Calculated properties

At the MACE-MPA-0+D3(BJ) (machine-learned potential) level, a neutral selenium vacancy (site 2 of 3) in Cd$_2$S$_3$Se$_3$Zn$_4$ (space group No. 25) (24-atom cell, from the pure elements) shows a defect formation enthalpy ΔH$_f$ of 3.48 eV. According to HSE06, neutral antisite silver on the cobalt sublattice in AgCo$_2$Sc$_5$ (space group No. 69) (32-atom cell, from the pure elements) (remark: doubtful: it includes the strain energy of another functional's geometry) has a defect formation enthalpy ΔH$_f$ of 0.00 eV. At the SOGGA level, a neutral ruthenium vacancy in Al$_3$IrRu$_2$Sc$_3$ (space group No. 189) (27-atom cell, from the pure elements) shows a defect formation enthalpy ΔH$_f$ of 0.97 eV. According to PET-OMat-S (machine-learned potential), a neutral Ni vacancy in Co3Ni (space group P63/mmc) (24-atom cell, Co-rich) has a defect formation enthalpy ΔH$_f$ of 1.74 eV. According to r2SCAN, a neutral Al interstitial in Nb3Mo3Al2C4 (space group P3m1) (48-atom cell, from the pure elements) (remark: doubtful: the cells may differ in a second way, such as a distortion that only some of them made, so their differences needn't come from the stated change) has a defect formation enthalpy ΔH$_f$ of 2.27 eV. At the HSE06+D3(BJ) level, a neutral S-on-Se antisite (site 1 of 5) in Hf3Zr2S5Se5 (space group P3m1) (45-atom cell, from the pure elements) (remark: doubtful: it includes the strain energy of another functional's geometry) shows a defect formation enthalpy ΔH$_f$ of -0.42 eV. According to r2SCAN, a neutral platinum vacancy in BaPtTe (space group No. 194) (24-atom cell, from the pure elements) has a defect formation enthalpy ΔH$_f$ of 0.01 eV. At the HSE06 level, a neutral strontium vacancy in strontium nitride hydride (Sr$_2$NH) (space group No. 166) (28-atom cell, from the pure elements) shows a defect formation enthalpy ΔH$_f$ of 4.02 eV.